DFT results

According to hybrid DFT (HSE06), a Ge substitutional on As in Bi3AsS3 [P21/m, #11] (substitution level 1/4) (remark: doubtful: it includes the strain energy of another functional's geometry) has a substitution energy of 1.50 eV.
At the hybrid DFT (HSE06) level, the (100) surface of CaPtAuAl2 [P4/nmm] (4.3 Å film) (remark: doubtful: it includes the strain energy of another functional's geometry) shows a surface energy of 1.03 J/m².
According to DFT-PBEsol, IrCs4S4 [C2/m, #12] (remark: not the ground state) has a net magnetic moment of 0.33 μB per atom.
At the HISS level, a (010) film of MoRuNi (about 8 Å thick (on the ordered crystal's own axes), with Cu for the outermost Ni) shows a work function of 4.72 eV.
According to DFT (r2SCAN), a neutral vacant Te site (site 7 of 8) in HgCd6MgTe8 [P1, #1] (32-atom supercell, referenced to the pure elements) has a formation energy of 2.91 eV.
At the DFT-PBEsol level, a (100) slab of Al2BP2As [I-4m2, #119] (film 3.6 angstroms in thickness) shows an electron affinity of 3.58 eV.
At the HSE06+D3 level, InGa3TeSe3 [Cm] shows a volume of 28.0 Å³ per atom.
At the rev-vdW-DF2 level, a Ga substitutional on Si (next to 2 Hf, 2 Mo and 2 Pt) in Pt4MoHfSi6 [Pm, #6] (substitution level 1/12) (remark: doubtful: it includes the strain energy of another functional's geometry) shows a substitution energy of 0.59 eV.
At the DFT (r2SCAN) level, a neutral Y-on-Mn antisite in YMn2B2 [I4/mmm] (25-atom cell, from the pure elements) shows a formation energy of 4.13 eV.
At the AM05 level, A15 AuNb3 shows a density of states within about 0.4 eV of the Fermi level of 1.182 states/eV per atom.
At the hybrid DFT (HSE06) level, a Te substitutional on S (5-fold site) in Na2GeS3 [P21/c, #14] (substitution level 1/12) shows a lattice constant a of 7.052 Å, a lattice constant b of 15.67 Å, a lattice constant c of 5.872 Å, a mean distance from the doped site to its nearest neighbour of 2.515 Å and a change in volume per atom of 3.805 %.
According to MS0, an In substitutional on Pd (site 3 of 4) in Pd9PtNb2 [P4/mmm, #123] (substitution level 1/18) (remark: doubtful: it includes the strain energy of another functional's geometry) has a substitution energy of 1.62 eV.
At the SevenNet-0 (machine-learned potential) level, a neutral S antisite on the W site (next to 6 Te) in W2STe3 [Pmn21, #31] (24-atom supercell, referenced to the pure elements) (remark: doubtful: it includes the strain energy of another functional's geometry) shows a formation energy of 0.46 eV.
According to DFT-PBEsol, a (010) slab of Ni2CaP4 [Fddd, #70] (film 11.5 angstroms in thickness) has a density of states within about 0.2 eV of the Fermi level of 0.420 states/eV per atom.
According to DFT-PBEsol, CaPd4Ga6 [P-6m2] has a volume of 16.7 Å³ per atom.
According to DFT (r2SCAN), BiCdZnNaKSb [Cm, #8] has a volume of 30.0 Å³ per atom.
At the DFT-PBEsol level, a neutral F interstitial in LiBaP [P63/mmc] (24-atom cell) (remark: doubtful: the moment doesn't fit the electron count, so bands are partly filled on this k-mesh) shows a net spin moment of the cell of 0.764 μB and a largest spin moment on one atom of 0.090 μB.
At the DFT (r2SCAN) level, Sr6Se2TeS3 [Cm, #8] (remark: doubtful) shows a mean electron effective mass of 0.40 electron masses.
At the DFT (r2SCAN) level, Si2S3O [C2, #5] shows a formation energy of -1.26 eV per atom.
At the vdW-DF-cx level, Cu7Rh [Fm-3m, #225] shows a density of states within about 0.4 eV of the Fermi level of 0.497 states/eV per atom.
At the DFT-PBEsol level, Cu3CoMg2O6 [Pm, #6] shows a density of states within about 0.4 eV of the Fermi level of 0.552 states/eV per atom, a spin polarisation near the Fermi level of -34.37 % and a largest spin moment on one atom of 1.694 μB.
At the DFT-PBEsol level, the (010) surface of HfMoN2 [Pnma] (6.0 Å film) shows a density of states within about 0.2 eV of the Fermi level of 0.471 states/eV per atom.
At the BEEF-vdW level, Pd substituting for Rh in Mg2RhSn [P63/mmc] (1 in 8) shows a density of states within about 0.4 eV of the Fermi level of 0.349 states/eV per atom.
According to DFT (r2SCAN), a Pb substitutional on Si (site 5 of 6) in Si3GeSn2 [P3m1, #156] (substitution level 1/18) has a substitution energy of 0.84 eV.
According to DFT-PBEsol, the (110) surface of SrLa5In4 [P4/mmm] (5.5 Å film) has a density of states within about 0.2 eV of the Fermi level of 1.151 states/eV per atom.
At the TPSS level, an Ir substitutional on Ge in alpha-cristobalite GeO2 (substitution level 1/8) shows a net spin moment of the cell of 3 μB and a largest spin moment on one atom of 1.776 μB.
According to HSE12+SOC, a (110) slab of AgAuYMg [F-43m, #216] (film 9.7 angstroms in thickness) (remark: doubtful: it includes the strain energy of another functional's geometry) has a surface energy of 1.02 J/m².
According to r2SCAN+SOC, the (100) surface of LaAu2ZnAl [I-4m2] (8.4 Å film) has a calculated band gap of 0.00 eV.
According to DFT-PBEsol, a neutral vacant S site in Ca2S [R-3m, #166] (24-atom host supercell, Ca-rich regime) has a formation energy of 0.41 eV.
At the r2SCAN+D3(BJ) level, Ca3Mg2Au3 [P-31m] shows a density of states within about 0.4 eV of the Fermi level of 0.511 states/eV per atom.
According to mTASK, a neutral Al antisite on the Y site (next to 5 Al, 6 Y and 4 Zn) in Al3Zn2Y3 [Cmcm, #63] (supercell of 48 atoms) has a density of states within about 0.4 eV of the Fermi level of 0.451 states/eV per atom.
According to DFT-PBEsol, a Zn substitutional on Ag in AgAuZr6 [Pm-3, #200] (substitution level 1/4) has a density of states within about 0.4 eV of the Fermi level of 1.074 states/eV per atom.